An O atom (in BClHO; bonded to H and B; donating an H bond to O) of the adsorbed product of the step O-BCl2* + H2O → O-BCl(OH)* + HCl (earlier: BCl3 binds at O-H and loses Cl as HCl) on a-InGaZnO4 (6.9 OH/nm²) (surface coverage 0.86 nm⁻²) was studied in r2SCAN ΔSCF on r2SCAN+rVV10 geometries (remark: its lab check passed, but had no case like this; one small patch, and a learned potential made the glass; the surface is metastable, as it has a lower form; the product may have lower forms), where its core-level O 1s binding energy (from the vacuum level of the adsorbate-free surface, calibrated to one measured line) equals 536.83 eV, its core-level O 1s binding-energy shift (relative to the substrate's own line) equals 2.28 eV, its initial-state part of the O 1s shift (relative to the substrate's own line) equals 0.47 eV and its final-state (screening) part of the O 1s shift (relative to the substrate's own line) equals 1.81 eV. hydrogen interstitial (H_i) in a-In-Sn-Zn-O with In:Sn:Zn = 3:1:2 (structure 6, 145 atoms per cell) was studied in r2SCAN + transition-state theory (remark: a learned potential made the glass; the activation energy is too high, to judge by measurements on In-Ga-Zn oxides), where its activation energy of the defect's diffusivity (charge +1, 100 to 400 °C) equals 1.12 eV and its log10 of the diffusivity's Arrhenius prefactor in cm²/s (charge +1, 100 to 400 °C) equals -1.4. the reaction Hf(NH)F2* → HfF2* + NH* on Hf/N-terminated HfN(100) was studied in RPBE//rev-vdW-DF2 (remark: this method puts whole depositions too far uphill), where its reaction energy (each species adsorbed separately) equals 1.47 eV. Within binary-encounter-Bethe (BEB) theory on G0W0 levels//ωB97X-D3(BJ), gaseous SbMe2(tBu) (name: (tert-butyl)dimethylantimony) (remark: not checked against measurements) is found to have a total electron-impact ionization cross section at 10 eV of 0.575 Å², a total electron-impact ionization cross section at 12 eV of 1.67 Å², a total electron-impact ionization cross section at 15 eV of 4.22 Å², a total electron-impact ionization cross section at 20 eV of 9.87 Å², a total electron-impact ionization cross section at 30 eV of 17.5 Å² and a total electron-impact ionization cross section at 50 eV of 23.0 Å². Within PBEsol ΔSCF on r2SCAN+rVV10 geometries, a surface Ru atom (bonded to 9 Ru, and to N of the adsorbate; 1.2 Å below the adsorbate-free surface's top heavy atom) beside intact adsorbed (3-aminopropyl)triethoxysilane on (0001) face of ruthenium with 25% of its hcp hollows filled by oxygen in a 2×2 superstructure (surface coverage 0.57 nm⁻²) (remark: its lab check passed, but had no case like this) is found to have a core-level Ru 3d5/2 binding energy (from the Fermi level, calibrated to one measured line) of 279.73 eV and a core-level Ru 3d5/2 binding-energy shift (relative to the substrate's own line) of -0.26 eV. Within harmonic transition-state theory on optB88-vdW//rev-vdW-DF2, the H-transfer step from adsorbed BHCl to the Rh(100) surface, BHCl* → BCl* + H* (remark: the same calculation in rev-vdW-DF2 missed its lab check on barriers; the saddle is mainly another motion than the bond's breaking) is found to have a log10 of the forward rate constant in s⁻¹ (200 °C) of 11.4, a log10 of the forward rate constant in s⁻¹ (300 °C) of 11.7, a log10 of the forward rate constant in s⁻¹ (400 °C) of 11.9 and a log10 of the backward rate constant in s⁻¹ (300 °C, per site at unit coverages) of 3.3. Within r²SCAN, Mg_In-Mg_In in bixbyite indium oxide (most stable geometry for each charge state) (remark: the pair may not be bound; its two charges lie on unlike sites or axes; not checked against measurements) is found to have a transition level above valence band (0/-2) of 0.85 eV, a pressure coefficient of the transition level's height above the valence band (0/-2) of 2 meV/GPa and a pressure coefficient of the transition level's depth below the conduction band (0/-2) of 32 meV/GPa. hexagonal AlN (layered, basal planes fixed flat) with site occupancies of 8.33% Ti (cation) and 8.33% C (anion) (no applied stress, one SQS realization with cell contents Al44Ti4C4N44) was studied in HSE06 on r2SCAN+rVV10 geometries (remark: this method missed its lab check), where its computed band gap (counting any defect levels) equals 2.74 eV. Within r2SCAN+rVV10, Pca2₁ ZrO2 with Mg on 6.25% and W on 6.25% of the cation sites (no applied stress, one SQS realization with cell contents Zr28Mg2W2O64) is found to have a mean Bader charge of Mg of 1.77 e, a mean Bader charge of Zr of 2.69 e, a mean Bader charge of W of 3.14 e and a mean Bader charge of O of -1.33 e. An O atom (bonded to 4 In; 3.15 Å from the defect) at an O vacancy (charge 0; the missing O was bonded to 2 In and 1 Ga; nearest metals Ga at 1.6 Å, In at 2.0 Å, In at 2.3 Å, In at 3.6 Å and In at 3.7 Å) in amorphous In-Ga oxide (In:Ga = 1:1) was studied in LAK on r2SCAN geometries (remark: such values missed their lab check; a learned potential made the glass), where its quadrupole coupling C_Q of ¹⁷O equals -1.56 MHz. Within TASK on r2SCAN geometries, Cd-substituted BAs (F-43m, B-site dopant fraction 6.25%, dopant concentration 2.3×10²¹ cm⁻³) (without spin-orbit coupling, periodic arrangement of neutral dopant atoms, undoped bulk r2SCAN cell dimensions) (remark: the same calculation in HSE06 missed its lab check) is found to have an optical effective mass (undoped host with as many holes in rigid bands) of 0.342 m_e and a unscreened plasma energy (undoped host with as many holes in rigid bands) of 3.03 eV. the 180° domain wall on (11-20) in R3c LiNbO3 (the Y wall) was studied in r²SCAN, where its wall width 2ξ of a tanh profile equals 2.6 Å. An N atom (bonded to 2 H and N) of intact adsorbed N2H4 on pristine In0.5Ga0.5As(110) (surface coverage 0.69 nm⁻²) was studied in HSE06 ΔSCF on r2SCAN+rVV10 geometries (remark: not checked against measurements; the alloy is an ordered stand-in), where its core-level N 1s binding-energy shift (relative to N bonded to 2 H and N in gaseous N2H4) equals -1.25 eV. Within DD-r2SCAN + one-dimensional multiphonon theory with HSE06 coupling, Ca on Ga's site next to a vacancy of Ga in β-Ga2O3 (C2/m) (on the Ga site with 4 O neighbours at a mean 1.84 Å and the Ga site with 6 O neighbours at a mean 2.00 Å, net spin 0 μB at charge -2 and 1 μB at charge -3, in a metastable form at charge -2) (remark: one charge is never the lowest (negative U); may be a broken-symmetry spin state; the pair isn't bound at some charges; an unsure charge correction; the carrier's state changes on the way, so the curve is extrapolated; from an extrapolated curve; such values missed their lab check badly, and real capture can be far faster) is found to have a direct multiphonon capture cross-section at 300 K (electron capture at charge -2) of 3.7e-23 cm². Within DD-RSH-CAM, Sc on Zr's site in HfZrO4 (Cmmm) is found to have a distance from the Sc atom to its nearest neighbour, O (charge +1) of 1.99 Å, a displacement of the Sc atom from the lattice site (charge +1) of 0.29 Å, a distance from the Sc atom to its nearest neighbour, O (charge 0) of 2.03 Å, a displacement of the Sc atom from the lattice site (charge 0) of 0.14 Å, a distance from the Sc atom to its nearest neighbour, O (charge -1) of 2.12 Å and a displacement of the Sc atom from the lattice site (charge -1) of 0.00 Å. an O dangling bond (backed by one Si) near the interface of SiO2 on Si(001) (model 3) (5.3 Å into the amorphous SiO2 from interface 1, total charge 0, reaction: O-H → bare O + H on a nearby anion) was studied in HISS (remark: one path at one site in one model; not checked against measurements), where its forward barrier equals 3.08 eV, its reverse barrier equals 0.52 eV and its reaction energy (final less initial state) equals 2.57 eV.